Simulation summary

1. Rb2PaPu2Se6 in #12: r2SCAN+rVV10 convex hull distance ΔE_hull 14 meV atom⁻¹, cohesive energy 4.69 eV per atom, density 6.02 g/cc, ΔEf with SOC -1.751 eV per atom
2. FeGe2O4 in #74: r2SCAN+U convex hull distance ΔE_hull 397 meV atom⁻¹, density 5.31 g/cc